DFT results

At the HSE level, PN4H8Cl (Pbcn) shows a calculated band gap of 6.51 eV. According to r²SCAN, Pd8Ga (I4/mmm) has a colour CIELAB (L*) of 85, a colour CIELAB (a*) of 1, a colour CIELAB (b*) of 4 and a colour CIELAB (C*) of 4. At the r2SCAN + spin-orbit coupling level, Ca6Si6O17(OH)2 (P-1) shows a valence spin splitting of 0.00 meV, a valence spin splitting coefficient α of 0.00 eV Å, a conduction spin splitting of 0.00 meV and a conduction spin splitting coefficient α of 0.00 eV Å. According to r²SCAN, Hf2W3Si4 (P21/c) has an electrons per atom (filled shells, Hf 5d) of 3.2, a band centre from the Fermi level (filled shells, Hf 5d) of -3.44 eV, an electrons per atom (filled shells, W 5d) of 5.3, a band centre from the Fermi level (filled shells, W 5d) of -3.38 eV, an electrons per atom (filled shells, Si 3p) of 2.8 and a band centre from the Fermi level (filled shells, Si 3p) of -4.74 eV. According to r²SCAN, VNiIr2 (R-3m) has a plasma frequency of 3.41 eV, a rms Fermi velocity of 3.18 ×10⁵ m/s, a resistivity times mean free path of 15.4 ×10⁻¹⁶ Ω m², a lowest plasma frequency of 3.31 eV, a highest plasma frequency of 3.61 eV and a resistivity times mean free path along best axis of 13.3 ×10⁻¹⁶ Ω m². At the r²SCAN level, Er2O2S (P-3m1) shows a mean Bader basin volume (Er) of 13.2 Å³, a mean Bader basin volume (O) of 13.5 Å³ and a mean Bader basin volume (S) of 25.6 Å³. According to r²SCAN, BaAg5Cd (I-4m2) has a nearest neighbours (Ag–Ag) of 2.81 Å, a nearest neighbours (Ag–Cd) of 2.82 Å and a nearest neighbours (Ba–Ag) of 3.21 Å. According to r²SCAN, Ti3Ni12Sn (P4/mmm) has an interband ε2 (0.5 eV) of 13, an interband ε2 (0.75 eV) of 42, an interband ε2 (1 eV) of 47, an interband ε2 (1.25 eV) of 55, an interband ε2 (1.5 eV) of 56 and an interband ε2 (2 eV) of 36. At the r²SCAN level, Sr2PdZn2P3 (P63/mmc) shows a plasma frequency of 2.97 eV, a rms Fermi velocity of 7.34 ×10⁵ m/s, a resistivity times mean free path of 46.6 ×10⁻¹⁶ Ω m², a lowest plasma frequency of 0.20 eV, a highest plasma frequency of 3.64 eV and a resistivity times mean free path along best axis of 31.1 ×10⁻¹⁶ Ω m². According to r²SCAN, AgGe2BO6 (C2/c) has an elastic constant (C46) of 12.1 GPa. At the r²SCAN level, LiBa3PtO6 (R-3c) shows a mean Bader charge (Li) of 0.91 e, a mean Bader charge (Ba) of 1.55 e, a mean Bader charge (Pt) of 1.67 e and a mean Bader charge (O) of -1.20 e. At the r²SCAN level, BaSi2TeO8 (C2/m) shows a gap slope with pressure of 55.9 meV/GPa, a calculated gap slope with log volume of -3.32 eV, a calculated least direct gap slope with log volume of -1.89 eV and a hydrostatic bulk modulus of 59.3 GPa. According to HSE, NaCa2ScTe4 (P2/m) has a calculated band gap of 1.20 eV. According to r²SCAN, Ba4In3Ge (Pmm2) (remark: metallic, and in good metals electrons carry most of the heat) has a bulk over shear modulus of 1.76, a longitudinal sound speed of 2.97 km/s, a transverse sound speed of 1.69 km/s, a mean sound speed of 1.88 km/s, a Debye temperature of 164 K and a minimum lattice thermal conductivity of 0.30 W/(m K). At the r²SCAN level, Ir6ZnGa5 (Immm) shows a permittivity at 633 nm (ε1) of 3.3 and a permittivity at 633 nm (ε2) of 17. At the r2SCAN+U level, Na2PbNpI8 (P2/m) shows a magnetic moment of 0.00 μB/atom. According to r²SCAN, Mg4Ru2GeSi (P-6m2) (remark: metallic, and in good metals electrons carry most of the heat) has a bulk over shear modulus of 1.89, a longitudinal sound speed of 5.88 km/s, a transverse sound speed of 3.28 km/s, a mean sound speed of 3.65 km/s, a Debye temperature of 421 K and a minimum lattice thermal conductivity of 1.0 W/(m K). According to r²SCAN, Y2W2C3 (C2/m) has a mean Bader basin volume (Y) of 14.4 Å³, a mean Bader basin volume (W) of 17.2 Å³ and a mean Bader basin volume (C) of 13.6 Å³. At the r²SCAN level, RuZn15 (P-6m2) shows a bulk modulus of 108 GPa. At the r2SCAN+U level, NaMgNpCl6 (P-31c) shows a mean Bader charge (Na) of 0.90 e, a mean Bader charge (Mg) of 1.74 e, a mean Bader charge (Np) of 2.13 e and a mean Bader charge (Cl) of -0.80 e. According to r²SCAN, tetragonal scheelite BiVO4 has a hole mass (in the ab plane) of 1.1 m_e and a hole mass (along c) of 1.9 m_e. At the r2SCAN+rVV10 level, HgInCl (I4/mmm) shows a resistivity times mean free path along worst axis of 351 ×10⁻¹⁶ Ω m². According to r2SCAN+rVV10, BiSb (R-3m) has an absorption of a small sphere in water (400 to 700 nm) of 7.0 μm²/μm³ and an absorption of a small sphere in water (700 to 1350 nm) of 2.2 μm²/μm³. At the r²SCAN level, HfCoIn5 (P4/mmm) shows a permittivity at 633 nm (ε1) of 7.5 and a permittivity at 633 nm (ε2) of 22.